When Sn4Ge4SeSTe6 (Cm) is calculated with DFT-LDA (remark: doubtful: it includes the strain energy of another functional's geometry), the energy of formation is -0.2 eV/atom.

When LaY3Zn3Ga (R3m) is calculated with PET-OMat-S (machine-learned potential), the energy of formation is -0.4 eV/atom.

When Ta2V3Re6Si (Amm2) is calculated with r²SCAN, the energy of formation is -0.4 eV/atom.

When Sr2Mg2Ag3AuZn2 (C2) is calculated with PET-MAD-S 1.6 (machine-learned potential), the energy of formation is -0.3 eV/atom.